Simulation summary

MACE-MPA-0 (machine-learned potential) predicts that Mg4Ge2SnSiN8 in P1 has a formation energy of -0.7 eV atom⁻¹.
MACE-MPA-0 (machine-learned potential) gives PtPdNi2 in No. 47 a volume per atom of 13 Å3/atom.
DFT (PBEsol) gives CaCu5-type lanthanum pentanickel in No. 191 a formation energy of -0.3 eV atom⁻¹. In the lab, it shows a formation enthalpy of -159 kJ/mol (298 K, aluminium solution calorimetry).
DFT (PBEsol) predicts that a (11-20)-oriented Ga2Al2As3Sb surface in No. 160 (film 10.2 angstroms in thickness) has a surface energy of 0.7 J m-2.
DFT (PBE) predicts that the (11-20) surface of Pb2SnS2Te in P3m1 (8.7 Å film) has a valence band maximum below the vacuum level of 4.4 eV.
MACE-MPA-0 (machine-learned potential) predicts that a neutral oxygen vacancy (6-fold site) in Ba2HgZnO4 in No. 123 (+2% biaxial strain in the (001) plane of the ordered structure, 32-atom supercell, referenced to the pure elements) has a formation enthalpy of 2.5 eV.
DFT (PBEsol) gives the (100) surface of KZnBi in P4/nmm (4.7 Å film) a work function φ of 2.9 eV.
vdW-DF-C09 predicts that a neutral silicon-on-carbon antisite in wurtzite silicon carbide (silicon-rich, 48 atoms/cell) (remark: doubtful: it includes the strain energy of another functional's geometry) has a formation enthalpy of 3.9 eV.
DFT (PBEsol) predicts that a neutral Pt vacancy in L12 MnPt3 in Pm-3m (32-atom cell) (remark: doubtful) has a net spin magnetisation per cell of 33.1 μ_B.
DFT-LDA predicts that FeRu3Zn2Ge2 in No. 107 has an electronic DOS in a window of about ±0.4 eV centered on the Fermi energy of 0.827 states/eV per atom, a near-EF spin polarization of -46.07 % and a maximum local spin moment of 2.055 μ_B.
DFT (PBEsol) predicts that a (100)-oriented TaMo surface in No. 65 (film 11.2 angstroms in thickness) has an avg. NN distance rNN of 2.680 Å, an extent of the slab's atomic coordinates along the surface normal of 9.480 Å and a minimum nearest-neighbour distance of 2.610 Å.
PBE+D3(BJ) predicts that an arsenic atom occupying a sulfur lattice site (site 3 of 3) in NbSn2S6 in No. 164 (substituted fraction x = 1/24) has a substitution energy E_sub of 1.6 eV.
r2SCAN meta-GGA predicts that a (010)-oriented tantalum pentoxide surface in No. 65 (film 6.6 angstroms in thickness) has a surface energy of 0.8 J m-2.
DFT (PBE) gives a (001)-oriented orthorhombic manganese phosphide surface (film 5.8 angstroms in thickness) an avg. NN distance rNN of 2.278 Å, an extent of the slab's atomic coordinates along the surface normal of 5.174 Å and a minimum nearest-neighbour distance of 2.243 Å.
DFT (PBEsol) predicts that the (11-20) surface of TiHfCN in R3m (7.9 Å film) (remark: doubtful: it includes the strain energy of another functional's geometry) has a surface energy of 3.4 J m-2.
MACE-MPA-0 (machine-learned potential) predicts that FeTi2O4 in No. 227 has a volume per atom of 12 Å3/atom.